We ran r2SCAN on the lithium cobalt iron oxide Li₄CoFeO₆ (space group Cm) and found that its site magnetic moment (max.) is 2.84 μB, its magnetization is 0.00 T and its energy gain of the FM state over the most stable alternative spin configuration is -286 meV per magnetic atom.
When AlTeI₇ (space group P1̄) is calculated with HSE06, the calculated bandgap energy is 2.2 eV.
We ran r2SCAN on the sodium chromium fluoride NaCrF₃ (space group C2/c) and found that its V/N is 13 Å³/atom.
When the potassium cobalt sulfide KCo₄S₄ (space group Cmmm) is calculated with r2SCAN, the ΔEf is -0.6 eV/atom.